Calculated properties

IrPdSi (F-43m) was studied in LDA (remark: without LO-TO splitting), where its highest-frequency Γ mode without LO–TO splitting equals 374 cm-1.

ScRhZn4 (F-43m) was studied in PBEsol, where its bulk modulus B_0 equals 136 GPa.

Ta2NbAsP2 (Amm2) was studied in PBEsol, where its electronic DOS in a window of about ±0.2 eV centered on the Fermi energy equals 0.172 states/eV per atom.

Within HSE06, Ra3Sr3Te2O4 (P-1) is found to have a calculated band gap E_g of 2.54 eV.

Au6LiAg (Cmmm) (ε_[010] = -1.5%, uniaxial) was studied in r²SCAN, where its electronic DOS in a window of about ±0.2 eV centered on the Fermi energy equals 0.280 states/eV per atom, its ΔE vs. the undeformed cell equals 0.562 meV/atom and its uniaxial stress (+ tensile, − compressive) equals -0.674 GPa.

BaPdAgGa (R3m) was studied in HSE06, where its electronic DOS in a window of about ±0.2 eV centered on the Fermi energy equals 0.512 states/eV per atom, its mean Fermi velocity ⟨v_F⟩ equals 6.199 10⁵ m/s, its G_VRH equals 17.73 GPa, its Young's modulus E in the Hill approximation equals 47.41 GPa, its C11 equals 89.46 GPa and its C12 equals 47.42 GPa.

Li2SiS3 (Cc) was studied in PBEsol (remark: without LO-TO splitting), where its highest-frequency Γ mode without LO–TO splitting equals 586 cm-1.

LaBiGa2O6 (R3) was studied in SG4, where its conduction-band effective mass equals 0.46 m₀.